First-principles data

Mo(NH₂)F₆_ads + H_ads → Mo(NH₂)F₅_ads + HF_ads on Mo₂N(001) (β phase, Mo/N-terminated) by optB88-vdW//rev-vdW-DF2 (remark: the same calculation in rev-vdW-DF2 missed its lab check; only an estimate, as no saddle converged) → Ea relative to separately adsorbed reactants 1.74 eV
Er substituting for Al at the 180° domain wall on (10-10) in wurtzite AlN, IDB* boundary (zigzag), defect carrying charge 0, sheet density of one defect per 93 Å², wall translated with a flat profile by PBEsol on r²SCAN+rVV10 geometries (remark: not checked against measurements) → energy barrier for the domain wall to step through the defect in the easier direction 2.970 eV, Eb (wall step through the defect, harder direction) 3.088 eV, overall DW propagation barrier across the defect site (easier direction) 3.039 eV, overall activation energy for the domain wall to cross the defect, harder direction 3.088 eV, ΔE‡ for motion of the undefected domain wall, same area of wall 2.868 eV
amorphous oxide of In and Ga in the atomic ratio 1:1, Ga atom (neighbours O at 1.80, 1.86 and 1.89 Å; H at 1.63 Å; nearest metal Ga at 2.83 Å; 1.63 Å from the defect) at an O vacancy holding two H (charge 0; as two H on metals; the missing O was bonded to 1 In and 2 Ga; nearest metals Ga at 1.9 Å, Ga at 2.0 Å, In at 2.2 Å, In at 3.2 Å and Ga at 3.2 Å) by LAK on r²SCAN geometries (remark: such values missed their lab check; a learned potential made the glass) → C_Q(⁷¹Ga) -19.7 MHz, η (EFG) 0.72
amorphous InGaZn₄O₇ capped with amorphous Al₂O₃, O atom (bonded to 1 Al at 1.71 Å and 2 Zn at 1.90 to 1.93 Å; 4.3 Å from the defect's centre; 0.1 Å into the amorphous Al2O3 from the interface) at an O vacancy with 2 N in place of 2 O beside it (charge 0; 1.3 Å into the amorphous Al2O3 from the interface) in a stack by HSE06 ΔSCF (remark: atoms' shifts narrowly missed their lab check; one small model of the interface; includes a wider rearrangement of the stack; atoms move off their sites; includes this model's interface dipole) → O 1s core-electron binding energy shift (ΔCEBE), zeroed at the interior average of the amorphous InGaZn₄O₇ film without the defect -0.57 eV
amorphous SiO₂ with a methylated surface, used as a model of SiOCH, having 2.8 Si-CH₃ and 1.4 OH per square nanometer, reaction OH* + FC6H4NH2 → C6H5FN* + H2O, A = 1.45 nm² per cell by r²SCAN+rVV10 (remark: not checked against measurements; one patch of a glass that a learned potential made; the slab may have a lower form) → reaction energy with the products still adsorbed, referenced to the separated reactants -0.22 eV, overall reaction energy, separated reactants to separated products 0.21 eV, reaction energy for desorption of the gaseous product 0.43 eV
reaction WCl₆* + SiI₃* → WCl₅* + SiClI₃* on the Si-terminated tetragonal WSi₂(112) surface by RPBE//rev-vdW-DF2 (remark: only an estimate, as no saddle converged; further bonds break past the saddle) → Ea relative to separately adsorbed reactants 1.74 eV
an O vacancy with added Cl near the interface of amorphous Al2O3 on amorphous InGaZnO4, 0.4 Å into the amorphous Al2O3 from interface 2 by r²SCAN (remark: one site in one model; includes a wider rearrangement of the stack; an unsure charge correction; a lower structure may be missing; not checked against measurements) → passivation reaction energy referenced to Cl₂ molecules, with the Fermi level at mid-gap of amorphous InGaZnO₄ (negative = exothermic) 0.39 eV, ΔE of the reaction defect + HCl → passivated defect + 1/2 H₂ at EF = midgap of amorphous InGaZnO₄ (ΔE < 0 exothermic) 1.36 eV
cubic CdS (F-43m, cubic), extrinsic stacking fault (ESF) on (111), periodic images 54 Å apart by TASK on r²SCAN geometries (remark: not checked against measurements) → theoretical band gap of the perfect crystal 2.653 eV
cyclo-CH₂CH₂CH₂CH₂CH₂CH_ads at the Mo(110) surface by rev-vdW-DF2 (remark: this method missed its lab check) → formation energy referenced to gas-phase CH₄ and H₂ 3.54 eV
wurtzite Al0.75Sc0.25N with Zn on 2.08% of the cation sites and O on 2.08% of the anion sites, stress-free, one quasi-random Al35Sc12ZnN47O cell, lowest unconstrained path found for polarization reversal in 48 formula units by HSE06 on r²SCAN+rVV10 geometries → theoretical bandgap (at the transition state) 3.9 eV
amorphous In-Ga-Zn-O (In:Ga:Zn = 1:2:1), Ga atom (bonded to 4 O at 1.80 to 1.85 Å) (the higher in coupling of 2 such), sample 3, generated by quenching, no defect introduced by LAK on r²SCAN geometries (remark: such values missed their lab check; a learned potential made the glass) → C_Q(⁷¹Ga) -10.0 MHz
O3 adsorbed on bare Rh(111), coverage 1.01 per nm², intact by r²SCAN+rVV10 (remark: at best metastable, as a reacted form is lower in r2SCAN+rVV10) → total Bader charge summed over the adsorbate atoms, net of nuclear charge -0.89 e, work function change upon adsorption 0.39 eV